With DFT (PBE), we obtain for tetragonal Sn5Pb4Cs4 (space group I4mm) a mass per unit volume of 5.13 g/cm3, an energy relative to competing phases of 1 meV atom⁻¹ and an atomization energy per atom of 2.57 eV atom⁻¹.
Calculations on triclinic PbPF7 (space group P-1) with DFT-LDA yield a mass per unit volume of 5.88 g/cm3.
Calculations on rhombohedral Ni5K6F24 (space group R-3m) with r2SCAN+U yield a mass per unit volume of 3.36 g/cm3 and an energy relative to competing phases of 76 meV atom⁻¹.
With r2SCAN+rVV10, we obtain for Zr2N2S (space group P-3m1) a mass per unit volume of 5.56 g/cm3, an energy relative to competing phases of 11 meV atom⁻¹ and an atomization energy per atom of 6.95 eV atom⁻¹.
With r2SCAN+rVV10, we obtain for orthorhombic AuK3O2 (space group Ibam) a mass per unit volume of 4.82 g/cm3 and an atomization energy per atom of 3.19 eV atom⁻¹.
Calculations on monoclinic NiLi2B3 (space group P2_1/m) (no spin) with r2SCAN meta-GGA yield a mass per unit volume of 2.99 g/cm3, an atomization energy per atom of 4.50 eV atom⁻¹ and a Fermi-level density of states of 0.244 per eV per atom.
Calculations on rhombohedral BeSc2B5 (space group R-3m) with DFT (PBE) yield a mass per unit volume of 3.45 g/cm3, an energy relative to competing phases of 8 meV atom⁻¹, an atomization energy per atom of 6.03 eV atom⁻¹ and a Fermi-level density of states of 0.19 per eV per atom.
With optB86b-vdW, we obtain for rhombohedral NbSeS (space group R3m) a mass per unit volume of 5.46 g/cm3 and a Fermi-level density of states of 0.95 per eV per atom.